DFT results

According to Boltzmann equation in r2SCAN, orthorhombic CuNbMoTe4 [Pbcm, orthorhombic] (temperature: 300) has a mean lattice thermal conductivity at 300 K by the Boltzmann equation in r2SCAN of 8.22 W/(m K), a lattice thermal conductivity in its worst direction at 300 K by the Boltzmann equation in r2SCAN of 4.11 W/(m K), a ratio of the best direction's lattice thermal conductivity to the worst's at 300 K by the Boltzmann equation in r2SCAN of 2.52, a mean width of the phonons, as a share of their frequency, at 300 K by the Boltzmann equation in r2SCAN of 0.78 % and a share of the lattice thermal conductivity that is tunnelling between modes at 300 K by the Boltzmann equation in r2SCAN of 1.43 %.
According to Boltzmann equation in r2SCAN+rVV10, tetragonal Ag2ZnGeTe4 [I-4, tetragonal] (temperature: 300) has a mean lattice thermal conductivity at 300 K by the Boltzmann equation in r2SCAN of 1.18 W/(m K), a lattice thermal conductivity in its worst direction at 300 K by the Boltzmann equation in r2SCAN of 1.15 W/(m K), a ratio of the best direction's lattice thermal conductivity to the worst's at 300 K by the Boltzmann equation in r2SCAN of 1.04, a mean width of the phonons, as a share of their frequency, at 300 K by the Boltzmann equation in r2SCAN of 4.05 % and a share of the lattice thermal conductivity that is tunnelling between modes at 300 K by the Boltzmann equation in r2SCAN of 7.68 %.
According to Boltzmann equation in r2SCAN+rVV10, monoclinic Au2SbAsTe2 [Cc, monoclinic] (temperature: 300) has a mean lattice thermal conductivity at 300 K by the Boltzmann equation in r2SCAN of 2.52 W/(m K), a lattice thermal conductivity in its worst direction at 300 K by the Boltzmann equation in r2SCAN of 1.37 W/(m K), a ratio of the best direction's lattice thermal conductivity to the worst's at 300 K by the Boltzmann equation in r2SCAN of 2.45, a mean width of the phonons, as a share of their frequency, at 300 K by the Boltzmann equation in r2SCAN of 1.13 % and a share of the lattice thermal conductivity that is tunnelling between modes at 300 K by the Boltzmann equation in r2SCAN of 2.14 %.
According to Boltzmann equation in r2SCAN, rhombohedral Cu4SnP10 [R3m, rhombohedral] (temperature: 300) has a mean lattice thermal conductivity at 300 K by the Boltzmann equation in r2SCAN of 2.31 W/(m K), a lattice thermal conductivity in its worst direction at 300 K by the Boltzmann equation in r2SCAN of 2.17 W/(m K), a ratio of the best direction's lattice thermal conductivity to the worst's at 300 K by the Boltzmann equation in r2SCAN of 1.19, a mean width of the phonons, as a share of their frequency, at 300 K by the Boltzmann equation in r2SCAN of 2.27 % and a share of the lattice thermal conductivity that is tunnelling between modes at 300 K by the Boltzmann equation in r2SCAN of 6.52 %.
According to Boltzmann equation in r2SCAN, RhBO3 [R-3c] (temperature: 300, grain: 20) has a mean lattice thermal conductivity at 300 K by the Boltzmann equation in r2SCAN of 63.27 W/(m K), a lattice thermal conductivity in its worst direction at 300 K by the Boltzmann equation in r2SCAN of 58.33 W/(m K), a ratio of the best direction's lattice thermal conductivity to the worst's at 300 K by the Boltzmann equation in r2SCAN of 1.13, a mean width of the phonons, as a share of their frequency, at 300 K by the Boltzmann equation in r2SCAN of 0.56 %, a share of the lattice thermal conductivity that is tunnelling between modes at 300 K by the Boltzmann equation in r2SCAN of 0.53 % and a mean lattice thermal conductivity in r2SCAN at 300 K in grains of 20 nm of 11.7 W/(m K).
According to Boltzmann equation in r2SCAN, cubic MgZn3O4 [P-43m, cubic] (temperature: 300, grain: 20) has a mean lattice thermal conductivity at 300 K by the Boltzmann equation in r2SCAN of 34.48 W/(m K), a lattice thermal conductivity in its worst direction at 300 K by the Boltzmann equation in r2SCAN of 34.48 W/(m K), a ratio of the best direction's lattice thermal conductivity to the worst's at 300 K by the Boltzmann equation in r2SCAN of 1.00, a mean width of the phonons, as a share of their frequency, at 300 K by the Boltzmann equation in r2SCAN of 1.03 %, a share of the lattice thermal conductivity that is tunnelling between modes at 300 K by the Boltzmann equation in r2SCAN of 1.30 % and a mean lattice thermal conductivity in r2SCAN at 300 K in grains of 20 nm of 7 W/(m K).
At the Boltzmann equation in r2SCAN level, trigonal AgCu2Sc3Se6 [P31m, trigonal] (temperature: 300) shows a mean lattice thermal conductivity at 300 K by the Boltzmann equation in r2SCAN of 0.87 W/(m K), a lattice thermal conductivity in its worst direction at 300 K by the Boltzmann equation in r2SCAN of 0.72 W/(m K), a ratio of the best direction's lattice thermal conductivity to the worst's at 300 K by the Boltzmann equation in r2SCAN of 1.32, a mean width of the phonons, as a share of their frequency, at 300 K by the Boltzmann equation in r2SCAN of 7.00 % and a share of the lattice thermal conductivity that is tunnelling between modes at 300 K by the Boltzmann equation in r2SCAN of 28.00 %.
According to Boltzmann equation in r2SCAN, tetragonal LaMgBiO [P4/nmm, tetragonal] (temperature: 300) has a mean lattice thermal conductivity at 300 K by the Boltzmann equation in r2SCAN of 3.99 W/(m K), a lattice thermal conductivity in r2SCAN at 300 K in the worst direction of 2.48 W/(m K), a ratio of the lattice thermal conductivity in r2SCAN at 300 K in the best direction to that in the worst of 1.9, a mean width of the phonons, as a share of their frequency, in r2SCAN at 300 K of 2.5 % and a share of the lattice thermal conductivity that is tunnelling between modes at 300 K by the Boltzmann equation in r2SCAN of 3.17 %.